First-principles data

With AM05, we obtain for the (10-11) rhombohedral KRuO3 surface in R-3m (8.9 Å thick layer) a density of states within about 0.2 eV of the Fermi level of 0.590 states/eV per atom.

Calculations on orthorhombic HfZrCu3 in Cmcm with vdW-DF3-opt2 yield a density of states within about 0.2 eV of the Fermi level of 0.711 states/eV per atom.

Calculations on tetragonal Ta8Mo in I4/mmm with HSE06 hybrid DFT yield a density of states within about 0.2 eV of the Fermi level of 0.984 states/eV per atom.

Calculations on cubic ZrRhCuIn in F-43m with HSE06 hybrid DFT yield a density of states within about 0.2 eV of the Fermi level of 0.580 states/eV per atom and a mean Fermi velocity of 4.374 10⁵ m/s.

Calculations on the (101) tetragonal Ag2Cu3 surface in P4/mmm (8.3 Å thick layer) with r2SCAN+SOC (remark: doubtful) yield a density of states within about 0.2 eV of the Fermi level of 0.318 states/eV per atom.

With HSE06 hybrid DFT, we obtain for the (100) tetragonal GaSb surface in I-4m2 (8.2 Å thick layer) a density of states within about 0.2 eV of the Fermi level of 0.312 states/eV per atom.

With vdW-DF-cx, we obtain for the (101) tetragonal VIr3In2 surface in P4/mmm (5.6 Å thick layer) a density of states within about 0.2 eV of the Fermi level of 0.728 states/eV per atom.

Calculations on the (10-10) surface of ScCoGe in P-62m (16.5 Å film) with DFT (PBEsol) yield a density of states within about 0.2 eV of the Fermi level of 0.768 states/eV per atom.

Calculations on the (110) tetragonal WRu3CoSi5 surface in P4mm (6.2 Å thick layer) with SG4 yield a density of states within about 0.2 eV of the Fermi level of 0.631 states/eV per atom.

Calculations on the (11-20) rhombohedral BaRh2Zn surface in R-3m (8.8 Å thick layer) with DFT (PBEsol) yield a density of states within about 0.2 eV of the Fermi level of 1.018 states/eV per atom.

With DFT-LDA, we obtain for cubic TaTcIrAl in F-43m a density of states within about 0.2 eV of the Fermi level of 0.055 states/eV per atom.

Calculations on the (110) tetragonal Ti3Ni5 surface in P4/mmm (6.5 Å thick layer) with HSE06 hybrid DFT yield a density of states within about 0.2 eV of the Fermi level of 0.440 states/eV per atom.

With AM05, we obtain for the (10-10) hexagonal Mg3Y3CuZn2 surface in P-62m (19.2 Å thick layer) a density of states within about 0.2 eV of the Fermi level of 1.035 states/eV per atom.

With DFT (PBEsol), we obtain for a (100) film of TiMn2Ga3 (about 8 Å thick ({110} on the underlying tetragonal axes), with Sn for the outermost Ga) a density of states within about 0.2 eV of the Fermi level of 0.573 states/eV per atom, a spin polarisation near the Fermi level of 4.54 % and a largest spin moment on one atom of 2.820 μB.

Calculations on a (110) film of CoPt2Cu (~8 Å thick) with DFT-LDA yield a density of states within about 0.2 eV of the Fermi level of 1.127 states/eV per atom, a spin polarisation near the Fermi level of -50.31 % and a largest spin moment on one atom of 1.993 μB.

With r2SCAN meta-GGA, we obtain for the (110) cubic Pd2AgSb surface in Fm-3m (4.6 Å thick layer) a density of states within about 0.2 eV of the Fermi level of 0.452 states/eV per atom.